Simulation summary

According to HSE06, low-temperature tetragonal Pr2NiO4 has an optical dielectric constant of 4.56, an index of refraction of 2.14, a birefringence Δn of 0.077, a sub-bandgap reflectance of 0.131 and an electronic dipole polarizability of 12.1 Å³ per formula unit.